Simulation summary

crystal & symmetry & case & functional & result \\
\hline
Ga₂TaSbO₈ & Cmmm, no. 65 & - & r²SCAN & cell volume per atom 11 Å³/atom \\
KNaGa₂H₈ & R3̄m, no. 166 & - & HSE06 & calculated energy gap 5.6 eV \\
Y₂Pd₃Ga₉ & C2/c, no. 15 & - & r²SCAN & density of states at the Fermi energy 0.42 per eV per atom \\
ZnMnTe2 & R3m & - & r2SCAN+rVV10 & formation enthalpy -0.5 eV per atom \\
Cs₂KSb₂Cl₉ & P3̄m1, no. 164 & - & r2SCAN+rVV10 & shortest Sb–Cl distance 2.51 Å; shortest Cs–Cl distance 3.71 Å; shortest K–Cl distance 3.71 Å \\
La₂CoCu₃Ge₄ & P4̄m2, no. 115 & - & r²SCAN & density of states at the Fermi energy 0.39 per eV per atom \\
K2AgPbCl5 & Cmc21 & - & r2SCAN+rVV10 & average net Bader charge per K atom 0.86 e; average net Bader charge per Ag atom 0.55 e; average net Bader charge per Pb atom 1.31 e; average net Bader charge per Cl atom -0.72 e \\
RbYSi₂O₆ & C2/c, no. 15 & - & r²SCAN & Rb 4p electron count per atom (filled states) 5.9; Rb 4p-band center vs. VBM (occupied states) -8.30 eV; Y 4d electron count per atom (filled states) 1.2; Y 4d-band center vs. VBM (occupied states) -2.71 eV; Si 3p electron count per atom (filled states) 0.9; Si 3p-band center vs. VBM (occupied states) -4.07 eV \\
Cs₂(N₃)I & P4/mbm, no. 127 & - & r2SCAN shifted to the HSE06 gap with spin–orbit coupling & static refractive index n(0) 1.78; ε_∞ 3.18; refractive index at 589 nm 1.82; long-wavelength Δn 0.162; birefringence Δn at 589 nm 0.180; V_d 30 \\
Cs₂AgPuBr₆ & C2/m, no. 12 & - & r2SCAN+U & μ_Pu 4.80 μ_B \\
LaYAl₂ & Fm3̄m, no. 225 & - & r²SCAN & density of states at the Fermi energy 0.35 per eV per atom \\
Ti₃VC₂P₂ & P3m1, no. 156 & - & r²SCAN & formation enthalpy -1.0 eV per atom \\
C₁₂H₁₁ClN₂O₈ & C2/c, no. 15 & - & r2SCAN+rVV10 & N 2p electron count per atom (filled states) 3.5; N 2p-band center vs. VBM (occupied states) -6.25 eV; Cl 3p electron count per atom (filled states) 1.4; Cl 3p-band center vs. VBM (occupied states) -6.98 eV \\
C3H7NS & P212121 & - & r2SCAN+rVV10 & rigidity modulus 4.3 GPa; Young's modulus E 11.3 GPa; Poisson's ratio 0.33; theoretical density 1.29 g/cc; B 10.8 GPa; universal anisotropy 3.7 \\
TiRu₇O₁₆ & Immm, no. 71 & - & HSE06 & calculated energy gap 0.8 eV \\
NaHfCl₁₄ & P1, no. 1 & - & r2SCAN+rVV10 & formation enthalpy -1.0 eV per atom \\
Sc₃AuC & P6̄, no. 174 & - & r²SCAN & spectral reflectance R(λ) at 450 nm 45 %; spectral reflectance R(λ) at 550 nm 43 %; spectral reflectance R(λ) at 633 nm 46 %; spectral reflectance R(λ) at 650 nm 47 % \\
Cu₅Au₅In₂ & C2/m, no. 12 & - & r²SCAN & d_NN(Cu–Cu) 2.53 Å; shortest Cu–Au distance 2.66 Å; shortest Au–In distance 2.76 Å \\
MgV₂Se₄ & C2/m, no. 12 & - & r²SCAN & electron effective mass m* 2.40 m₀ \\
Zr3BSe2 & Fddd & - & r²SCAN & average atomic basin volume of zirconium from Bader analysis 14.5 Å3; average atomic basin volume of boron from Bader analysis 17.8 Å3; average atomic basin volume of selenium from Bader analysis 25.7 Å3 \\
LiCr₅S₈ & Cm, no. 8 & - & r²SCAN & ΔE_hull 32 meV/atom; cohesive energy 4.13 eV per atom; theoretical density 3.30 g/cc \\
barite-type KClO₄ & - & - & r²SCAN & elastic stiffness C44 6.2 GPa; elastic stiffness C55 12.2 GPa; elastic stiffness C66 11.8 GPa \\
ScGa₅Al & P4/mmm, no. 123 & - & r²SCAN & cell volume per atom 18 Å³/atom \\
Sc2Rh5SnGe2 & P4/mbm & 119Sn Mössbauer spectrum & r²SCAN & Sn isomer shift relative to CaSnO₃ or SnO₂ 1.42 mm/s; ΔE_Q(Sn) 0.05 mm/s; main component V_zz of the EFG tensor at Sn -0.64 ×10²¹ V/m²; EFG asymmetry parameter η at the Sn site 0.00 \\